Q: What does r2SCAN with HSE06's shift give for amorphous 62TiO$_2$·27GeO$_2$·11ZrO$_2$ (remark: a learned potential made the glass)?
A: The theoretical optical band gap E$_g$ from the Tauc plot is 4.14 eV and the n at 633 nm is 2.216.

Task: estimate the r2SCAN with HSE06's shift result for a-Y$_{0.37}$Mg$_{0.31}$Hf$_{0.26}$La$_{0.06}$O$_{0.832}$N$_{0.429}$ (remark: a learned potential made the glass).
Answer: theoretical optical band gap E$_g$ from the Tauc plot 3.53 eV and n at 633 nm 2.187

Task: estimate the r2SCAN with HSE06's shift result for amorphous Ta76Nb24 oxide (remark: a learned potential made the glass).
Answer: theoretical optical band gap E$_g$ from the Tauc plot 4.30 eV and n at 633 nm 2.126

Task: estimate the r2SCAN with HSE06's shift result for amorphous Si69Mg31 oxynitride with 64% N (remark: a learned potential made the glass).
Answer: theoretical optical band gap E$_g$ from the Tauc plot 4.89 eV and n at 633 nm 1.870

Q: What does r2SCAN with HSE06's shift give for amorphous Hf51Al49 oxynitride with 36% N (remark: a learned potential made the glass)?
A: The theoretical optical band gap E$_g$ from the Tauc plot is 3.77 eV and the n at 633 nm is 2.159.

Task: estimate the r2SCAN with HSE06's shift result for amorphous 70SnO$_2$·30GeO$_2$ (remark: a learned potential made the glass).
Answer: theoretical optical band gap E$_g$ from the Tauc plot 2.60 eV and n at 633 nm 1.982

Task: estimate the r2SCAN with HSE06's shift result for amorphous In41Sn23Zn22W14 oxide (remark: a learned potential made the glass).
Answer: theoretical optical band gap E$_g$ from the Tauc plot 3.01 eV and n at 633 nm 2.089

Task: estimate the r2SCAN with HSE06's shift result for a-Si$_{33}$Sb$_{20}$Te$_{32}$Se$_{15}$ (remark: a learned potential made the glass; this method failed a lab check: Tauc gap, between like materials).
Answer: theoretical optical band gap E$_g$ from the Tauc plot 1.07 eV

Task: estimate the r2SCAN with HSE06's shift result for a-Al$_{0.53}$La$_{0.19}$Y$_{0.18}$Hf$_{0.1}$O$_{1.108}$N$_{0.295}$ (remark: a learned potential made the glass).
Answer: theoretical optical band gap E$_g$ from the Tauc plot 4.31 eV and n at 633 nm 1.972

Q: What does r2SCAN with HSE06's shift give for amorphous 44.9Ta$_2$O$_5$·33.3HfO$_2$·11.6SiO$_2$·10.1SrO (remark: a learned potential made the glass)?
A: The theoretical optical band gap E$_g$ from the Tauc plot is 4.90 eV and the n at 633 nm is 2.010.

Task: estimate the r2SCAN with HSE06's shift result for amorphous Sb42Ge24Se34 (remark: a learned potential made the glass; this method failed a lab check: Tauc gap, between like materials).
Answer: theoretical optical band gap E$_g$ from the Tauc plot 0.507 eV

Task: estimate the r2SCAN with HSE06's shift result for amorphous 81.7TiO$_2$·13.6Ga$_2$O$_3$·4.7Ta$_2$O$_5$ (remark: a learned potential made the glass).
Answer: theoretical optical band gap E$_g$ from the Tauc plot 4.13 eV and n at 633 nm 2.265

Q: What does r2SCAN with HSE06's shift give for amorphous 43.5Ta$_2$O$_5$·17.7Al$_2$O$_3$·21HfO$_2$·17.7MgO (remark: a learned potential made the glass)?
A: The theoretical optical band gap E$_g$ from the Tauc plot is 4.86 eV and the n at 633 nm is 1.985.

Task: estimate the r2SCAN with HSE06's shift result for a-Ge$_{21}$As$_{21}$Se$_{49}$S$_9$ (remark: a learned potential made the glass; this method failed a lab check: Tauc gap, between like materials).
Answer: theoretical optical band gap E$_g$ from the Tauc plot 1.68 eV

Task: estimate the r2SCAN with HSE06's shift result for amorphous 65.2HfO$_2$·8.7Al$_2$O$_3$·17.4ZrO$_2$·8.7BaO (remark: a learned potential made the glass).
Answer: theoretical optical band gap E$_g$ from the Tauc plot 5.41 eV and n at 633 nm 2.020

Q: What does r2SCAN with HSE06's shift give for amorphous Al80Si14Zr6 oxide (remark: a learned potential made the glass)?
A: The theoretical optical band gap E$_g$ from the Tauc plot is 5.63 eV and the n at 633 nm is 1.688.

Q: What does r2SCAN with HSE06's shift give for amorphous 60Al$_2$O$_3$·40HfO$_2$ (remark: a learned potential made the glass)?
A: The theoretical optical band gap E$_g$ from the Tauc plot is 5.89 eV and the n at 633 nm is 1.791.

Q: What does r2SCAN with HSE06's shift give for amorphous Al65Ta21Ti14 oxide (remark: a learned potential made the glass)?
A: The theoretical optical band gap E$_g$ from the Tauc plot is 4.55 eV and the n at 633 nm is 1.894.

Q: What does r2SCAN with HSE06's shift give for amorphous 38.6ZnO·35.1SiO$_2$·17In$_2$O$_3$·9.4HfO$_2$ (remark: a learned potential made the glass)?
A: The theoretical optical band gap E$_g$ from the Tauc plot is 3.40 eV and the n at 633 nm is 1.863.

Q: What does r2SCAN with HSE06's shift give for a-Hf$_{0.5}$Y$_{0.25}$Al$_{0.17}$Si$_{0.08}$O$_{0.822}$N$_{0.646}$ (remark: a learned potential made the glass)?
A: The theoretical optical band gap E$_g$ from the Tauc plot is 3.58 eV and the n at 633 nm is 2.250.

Task: estimate the r2SCAN with HSE06's shift result for amorphous 28.2Ta$_2$O$_5$·47.4ZrO$_2$·24.4PbO (remark: a learned potential made the glass).
Answer: theoretical optical band gap E$_g$ from the Tauc plot 4.31 eV and n at 633 nm 2.186

Q: What does r2SCAN with HSE06's shift give for amorphous Zr80Y13Al7 oxynitride with 33% N (remark: a learned potential made the glass)?
A: The theoretical optical band gap E$_g$ from the Tauc plot is 3.53 eV and the n at 633 nm is 2.375.

Task: estimate the r2SCAN with HSE06's shift result for a-As$_{22}$Sb$_{21}$Te$_{34}$Se$_{23}$ (remark: a learned potential made the glass; this method failed a lab check: Tauc gap, between like materials).
Answer: theoretical optical band gap E$_g$ from the Tauc plot 0.826 eV

Task: estimate the r2SCAN with HSE06's shift result for a-Si$_{0.78}$Mg$_{0.22}$O$_{0.282}$N$_{0.999}$ (remark: a learned potential made the glass).
Answer: theoretical optical band gap E$_g$ from the Tauc plot 4.88 eV and n at 633 nm 1.935

Task: estimate the r2SCAN with HSE06's shift result for amorphous 28.1Nb$_2$O$_5$·20La$_2$O$_3$·34.1GeO$_2$·17.8TiO$_2$ (remark: a learned potential made the glass).
Answer: theoretical optical band gap E$_g$ from the Tauc plot 4.53 eV and n at 633 nm 2.042

Task: estimate the r2SCAN with HSE06's shift result for a-Si$_{0.93}$Zr$_{0.07}$O$_{0.428}$N$_{1.048}$ (remark: a learned potential made the glass).
Answer: theoretical optical band gap E$_g$ from the Tauc plot 3.73 eV and n at 633 nm 1.963

Q: What does r2SCAN with HSE06's shift give for amorphous 14.8Ga$_2$O$_3$·14.2La$_2$O$_3$·71TeO$_2$ (remark: a learned potential made the glass)?
A: The theoretical optical band gap E$_g$ from the Tauc plot is 3.76 eV and the n at 633 nm is 2.042.

Q: What does r2SCAN with HSE06's shift give for a-Ge$_{32}$Te$_{28}$Se$_{22}$S$_{18}$ (remark: a learned potential made the glass; this method failed a lab check: Tauc gap, between like materials)?
A: The theoretical optical band gap E$_g$ from the Tauc plot is 1.07 eV.

Q: What does r2SCAN with HSE06's shift give for a-Ge$_{21}$As$_{21}$Te$_9$Se$_{49}$ (remark: a learned potential made the glass; this method failed a lab check: Tauc gap, between like materials)?
A: The theoretical optical band gap E$_g$ from the Tauc plot is 1.42 eV.

Q: What does r2SCAN with HSE06's shift give for amorphous 48.8HfO$_2$·22Al$_2$O$_3$·29.3TiO$_2$ (remark: a learned potential made the glass)?
A: The theoretical optical band gap E$_g$ from the Tauc plot is 4.47 eV and the n at 633 nm is 2.041.

Task: estimate the r2SCAN with HSE06's shift result for amorphous Y86Nb14 oxide (remark: a learned potential made the glass).
Answer: theoretical optical band gap E$_g$ from the Tauc plot 4.64 eV and n at 633 nm 2.023

Q: What does r2SCAN with HSE06's shift give for amorphous Ge38In19Te43 (remark: a learned potential made the glass; this method failed a lab check: Tauc gap, between like materials)?
A: The theoretical optical band gap E$_g$ from the Tauc plot is 0.264 eV.